Simulation summary

a 5-atom Cu cluster on Cu(100), unreacted with the surface; GGA-PBEsol (remark: the same calculation in r2SCAN+rVV10 missed its lab check; a larger cell may hold a lower, longer shape); energy of the heaped or upright form less the flat-lying form 0.54 eV